Task: estimate the hybrid DFT (HSE06) result for Mg incorporated on the Si sublattice complexed with a vacancy on the N sublattice (MgSi–VN) in β-Si3N4 (N site, CN = 3 (Si), d_avg = 1.73 Å, M = 0 μB (q = +1), 1 μB (q = 0)) (remark: one charge is never the lowest (negative U); such barriers missed their lab check, and real ones can be far lower).
Answer: Marcus capture barrier (electron capture at charge +1) 0.60 eV, classical capture barrier from the configuration-coordinate curves (hole capture at charge 0) 0.00 eV and Marcus capture barrier (hole capture at charge 0) 0.01 eV

Q: What does HSE06 on r²SCAN geometries give for an O atom (of a hydroxyl; neighbours In at 2.27 Å (which has 6 O), In at 2.30 Å (5 O), In at 2.32 Å (6 O); H at 0.977 Å; 0.98 Å from the defect) at interstitial H (charge -1; as a hydroxyl; nearest metals In at 2.3 Å, In at 2.4 Å, In at 2.4 Å, In at 2.8 Å and In at 2.9 Å) in amorphous indium gallium zinc oxide with an atomic ratio of In:Ga:Zn = 3:1:2 (remark: such values missed their lab check; a learned potential made the glass; it may ionize in a larger cell; metals trap two of the electrons, and in HSE06 such forms are almost never as stable as charge +1)?
A: The quadrupole coupling C_Q of ¹⁷O is -5.76 MHz and the field-gradient asymmetry η is 0.18.